{"formula": "melt-quenched amorphous Si₀.₇₇Sr₀.₂₃O₀.₃₅N₀.₉₄₇", "xc": "r²SCAN with HSE06's shift", "remark": "a learned potential made the glass", "calculated Tauc gap [eV]": 4.33, "refractive index at 633 nm": 1.901}
{"formula": "amorphous Hf40Ba34La26 oxide", "xc": "r²SCAN with HSE06's shift", "remark": "a learned potential made the glass", "calculated Tauc gap [eV]": 5.12, "refractive index at 633 nm": 1.971}
{"formula": "melt-quenched amorphous Ge₅₀Si₁₄Te₁₅Se₂₁", "xc": "r²SCAN with HSE06's shift", "remark": "a learned potential made the glass; this method failed a lab check: Tauc gap, between like materials", "calculated Tauc gap [eV]": 0.662}
{"formula": "melt-quenched amorphous 69B₂O₃·31Y₂O₃", "xc": "r²SCAN with HSE06's shift", "remark": "a learned potential made the glass", "calculated Tauc gap [eV]": 6.65, "refractive index at 633 nm": 1.707}
{"formula": "melt-quenched amorphous 32.5Ta₂O₅·41.1TiO₂·26.5HfO₂", "xc": "r²SCAN with HSE06's shift", "remark": "a learned potential made the glass", "calculated Tauc gap [eV]": 4.26, "refractive index at 633 nm": 2.205}
{"formula": "melt-quenched amorphous 34SiO₂·34ZrO₂·32TiO₂", "xc": "r²SCAN with HSE06's shift", "remark": "a learned potential made the glass", "calculated Tauc gap [eV]": 4.47, "refractive index at 633 nm": 1.974}
{"formula": "melt-quenched amorphous Si₀.₈₁Ca₀.₁₉O₀.₃₀₁N₁.₀₀₆", "xc": "r²SCAN with HSE06's shift", "remark": "a learned potential made the glass", "calculated Tauc gap [eV]": 4.79, "refractive index at 633 nm": 1.936}
{"formula": "melt-quenched amorphous Ge₃₉As₂₄Te₃₇", "xc": "r²SCAN with HSE06's shift", "remark": "a learned potential made the glass; this method failed a lab check: Tauc gap, between like materials", "calculated Tauc gap [eV]": 0.514}
{"formula": "amorphous Si63B24Al13 oxynitride with 63% N", "xc": "r²SCAN with HSE06's shift", "remark": "a learned potential made the glass", "calculated Tauc gap [eV]": 4.69, "refractive index at 633 nm": 1.817}
{"formula": "amorphous As31Se64Te5", "xc": "r²SCAN with HSE06's shift", "remark": "a learned potential made the glass; this method failed a lab check: Tauc gap, between like materials", "calculated Tauc gap [eV]": 1.49}
{"formula": "melt-quenched amorphous 59HfO₂·9.3Nb₂O₅·18.6SiO₂·13.1SrO", "xc": "r²SCAN with HSE06's shift", "remark": "a learned potential made the glass", "calculated Tauc gap [eV]": 4.48, "refractive index at 633 nm": 1.974}
{"formula": "melt-quenched amorphous Ge₂₈As₂₅Se₄₇", "xc": "r²SCAN with HSE06's shift", "remark": "a learned potential made the glass; this method failed a lab check: Tauc gap, between like materials", "calculated Tauc gap [eV]": 1.23}
{"formula": "melt-quenched amorphous Hf₀.₅₈La₀.₂₈Al₀.₁₄O₁.₅₃₄N₀.₁₇", "xc": "r²SCAN with HSE06's shift", "remark": "a learned potential made the glass", "calculated Tauc gap [eV]": 4.50, "refractive index at 633 nm": 2.073}
{"formula": "melt-quenched amorphous Si₀.₇₁Mg₀.₂₉O₀.₄₃₇N₀.₈₄₉", "xc": "r²SCAN with HSE06's shift", "remark": "a learned potential made the glass", "calculated Tauc gap [eV]": 4.81, "refractive index at 633 nm": 1.889}
{"formula": "melt-quenched amorphous 71HfO₂·23.2Y₂O₃·5.8Al₂O₃", "xc": "r²SCAN with HSE06's shift", "remark": "a learned potential made the glass", "calculated Tauc gap [eV]": 5.48, "refractive index at 633 nm": 2.025}
{"formula": "amorphous Si78Al22 oxide", "xc": "r²SCAN with HSE06's shift", "remark": "a learned potential made the glass", "calculated Tauc gap [eV]": 6.90, "refractive index at 633 nm": 1.499}
{"formula": "amorphous Nb77Si23 oxide", "xc": "r²SCAN with HSE06's shift", "remark": "a learned potential made the glass", "calculated Tauc gap [eV]": 4.26, "refractive index at 633 nm": 1.984}
{"formula": "melt-quenched amorphous 49.6Ta₂O₅·18.5Y₂O₃·31.9SiO₂", "xc": "r²SCAN with HSE06's shift", "remark": "a learned potential made the glass", "calculated Tauc gap [eV]": 4.97, "refractive index at 633 nm": 1.919}
{"formula": "amorphous Al65Si16Hf10Zr9 oxide", "xc": "r²SCAN with HSE06's shift", "remark": "a learned potential made the glass", "calculated Tauc gap [eV]": 5.78, "refractive index at 633 nm": 1.752}
{"formula": "amorphous Zr55Ti24La21 oxide", "xc": "r²SCAN with HSE06's shift", "remark": "a learned potential made the glass", "calculated Tauc gap [eV]": 4.45, "refractive index at 633 nm": 2.202}
{"formula": "amorphous Si68P25Zn7 oxide", "xc": "r²SCAN with HSE06's shift", "remark": "a learned potential made the glass", "calculated Tauc gap [eV]": 6.88, "refractive index at 633 nm": 1.489}
{"formula": "amorphous B21Si16.5O58.8N3.8", "xc": "r²SCAN with HSE06's shift", "remark": "a learned potential made the glass", "calculated Tauc gap [eV]": 6.84, "refractive index at 633 nm": 1.503}
{"formula": "melt-quenched amorphous 62HfO₂·28ZrO₂·10SiO₂", "xc": "r²SCAN with HSE06's shift", "remark": "a learned potential made the glass", "calculated Tauc gap [eV]": 5.26, "refractive index at 633 nm": 2.060}
{"formula": "melt-quenched amorphous 88.4SiO₂·5.3Al₂O₃·6.3MgO", "xc": "r²SCAN with HSE06's shift", "remark": "a learned potential made the glass", "calculated Tauc gap [eV]": 7.16, "refractive index at 633 nm": 1.480}